AlN(10-10), with one F on each top Al and one H on each top N, etch step *NH + HI(g) → I (on 1 Al) + *NH-H (HI splitting its H-I bond), 0.93 nm² cell
functional: r2SCAN+rVV10
N-H distance at the transition state (a bond that the reaction forms): 1.14 Å
scissile I–H bond length in the transition structure: 2.05 Å